gas-phase ligand exchange CuCl + SiH3N(CH3)2 → Cu(N(CH3)2) + SiH3Cl by PBE0-D3(BJ)//ωB97X-D3(BJ) (remark: not checked against measurements) => reaction enthalpy at 298 K 104.0 kJ/mol
gas-phase reaction Si3H8 → SiH(SiH3) + SiH4 by CCSD(T)//PBE0-D3(BJ) => reaction enthalpy at 298 K 224.1 kJ/mol